SnCSi22 [Amm2]
functional: DFT (r2SCAN)
mean distance from C to its 4 nearest neighbours: 1.997 Å

Sc3RuIr2P3 [Amm2]
functional: PET-OMat-S (machine-learned potential)
shear modulus (Hill average): 81.54 GPa
Young's modulus (Hill average): 211.2 GPa
Poisson's ratio (Hill average): 0.295

Bi2Te3 (bismuth(III) telluride) [R-3m], sheet, N = 2 layers
functional: HSE06@PBE
ionization energy: 5.08 eV
expt.: Bi2Te3 (R-3m): ionisation energy 5.3 eV (photoemission threshold)

rock-salt SnSb [Fm-3m], Si substituting for Sb, 1 in 16
functional: DFT (PBEsol)
density of states within about 0.4 eV of the Fermi level: 0.479 states/eV per atom

AlN [F-43m], (110) surface, 10.9 Å film
functional: r2SCAN+D3(BJ)
electron affinity: 2.73 eV
expt.: AlN (phase not stated): electron affinity 1.9 eV (clean surface, approximate)

WMo2TaN4 [P-6m2], Sn(Mo), site fraction 1/8
functional: DFT (PBEsol)
remark: doubtful
substitution energy: 3.87 eV

2H-aluminium phosphide, (11-20) facet, 11.7 Å thin film
functional: DFT (LDA)
remark: doubtful: it includes the strain energy of another functional's geometry
surface energy: 1.04 J/m2

β-Ga2Se3 [Cc], (010) surface, 11.7 Å film
functional: DFT (PBEsol)
surface energy: 0.41 J/m2

2H-tungsten telluride, sheet, N = 3 layers
functional: HSE06@PBE
calculated smallest direct gap: 1.559 eV

ZnO (zinc(II) oxide) [P42/mnm], (100) facet, 8.4 Å thin film
functional: DFT (PBE)
calculated band gap: 1.11 eV
expt.: bulk ZnO (P63mc): band gap 3.37 eV (300 K)

SnGeO4 [P-421m], (001) facet, 12.2 Å thin film
functional: DFT (PBE)
electron affinity: 5.73 eV

PbSi2Ge3 [P3m1], neutral Ge-on-Pb antisite, 24-atom cell, from the pure elements
functional: DFT (PBE)
defect formation energy: -0.79 eV

Al4SeS3 [P3m1], V(S)^{0} (site 1 of 3), 32-atom supercell
functional: r2SCANh
calculated widest gap near the Fermi level: 1.476 eV
calculated gap between filled and empty levels: 1.476 eV

TiTaGe2Si2 [C2]
functional: PET-OMAD-S (machine-learned potential)
remark: without LO-TO splitting
top optical phonon: 367 cm-1

PtIn2Zn [P4/mmm]
functional: DFT (PBEsol)
density of states within about 0.4 eV of the Fermi level: 0.317 states/eV per atom

1T-hafnium disulphide, Cl(S), site fraction 1/18
functional: SCAN
remark: doubtful: it includes the strain energy of another functional's geometry
substitution energy: -0.06 eV

CdHgSTe [R3m]
functional: DFT (PBEsol)
energy of formation: -0.27 eV/atom

AgTaS3 [Pnma], (001) facet, 6.1 Å thin film
functional: DFT (PBEsol)
ionization energy: 5.65 eV

2H-tungsten(IV) selenide [P63/mmc], S(Se), site fraction 1/16
functional: PBE+D3(BJ)
lattice constant a: 3.269 Å
lattice constant c: 12.75 Å
mean distance from the doped site to its 3 nearest neighbours: 2.412 Å
change in volume per atom: -0.707 %

CoAl [R-3m], (10-10) surface, 5.4 Å film
functional: DFT (PBEsol)
mean distance to the nearest neighbour: 2.377 Å
distance between the film's outermost nuclei: 4.665 Å
shortest distance between two atoms: 2.327 Å

Ca2SbBr [P-6m2], (11-20) facet, 7.9 Å thin film
functional: AM05
ionization energy: 3.51 eV

Cu2GaBSe4 [I-4], (100) facet, 13.3 Å thin film
functional: DFT (LDA)
surface energy: 1.07 J/m2

α-germanium(II) sulfide, sheet, number of layers: 1
functional: PET-OMat-S (machine-learned potential)
remark: doubtful: it includes the strain energy of another functional's geometry
energy of formation: -0.24 eV/atom

W4SeS7, sheet
functional: DFT (PBEsol)
calculated widest gap near the Fermi level: 1.881 eV
calculated gap between filled and empty levels: 1.881 eV